Simulation summary

Formula & Space group & System & Functional & Average volume per atom [Å³/atom] \\
\hline
Ga$_8$TeSe$_4$S$_3$ & P3m1 & -1.6% equibiaxial strain in (0001) & PET-OMAD-S+D3(BJ) (machine-learned potential) & 22 \\